Calculated properties

| compound | space group | system | measured | functional | remark | effective mass of electrons [m₀] |
|---|---|---|---|---|---|---|
| Ba2SnWS6 | #31 | - | - | r2SCAN | doubtful | 1.88 |
| CsRbMgI4 | #63 | - | - | vdW-DF2 | - | 0.41 |
| orthorhombic potassium aluminate | - | - | - | PBEsol | - | 0.42 |
| ordered GaTe0.25S0.75 | #6 | +2.25% shear strain between [100] and [010] | - | HSE06+D3 | - | 0.24 |
| KMg4As3 | #123 | - | - | optPBE-vdW | - | 0.40 |
| TiSiO4 | I41/a | +1.5% uniaxial strain along [110] | - | PBEsol | doubtful | 3.16 |
| boron monoselenide | #166 | at 2 GPa | - | HSE06+D3 | - | 0.32 |
| dolomite CaMgC2O6 | #148 | -0.8% uniaxial strain along [11-20] | - | HSE06 | - | 1.54 |
| vacancy-ordered double perovskite rubidium hexachloroplatinate | #225 | +0.5% biaxial strain in the (001) plane | - | vdW-DF2 | doubtful | 0.69 |
| wurtzite cadmium sulfide | #186 | +1% uniaxial strain along [1-100] | unstrained CdS (wurtzite, P63mc): electron mass = 0.204 m_e (300 K) | r2SCAN | - | 0.16 |
| C18H4F4N4Se4 | P-1 | - | - | rVV10 | - | 2.75 |
| ZrTeSe4 | C2/m | +3% biaxial strain in the (100) plane, other dimensions held | - | v2-sregTM | - | 0.16 |
| BaCaScNbO6 | #146 | - | - | PBEsol | doubtful | 1.66 |
| tungsten diselenide | #187 | at 8 GPa | - | r2SCAN | - | 0.44 |
| Cs2KMoF6 | Fm-3m | - | - | PBEsol | doubtful | 4.31 |
| ordered Hf0.75Zr0.25O2 | #8 | - | - | PBEsol | - | 0.87 |